Simulation summary

crystal & space group & theory & valence-band spin-splitting energy [meV] & coefficient α of the SOC-induced valence-band spin splitting [eV Å] & spin splitting of the conduction band [meV] & conduction-band spin-splitting coefficient α [eV Å] \\
\hline
Ga3Te3I & Pnma & r2SCAN + SOC & 0.00 & 0.00 & 0.00 & 0.00 \\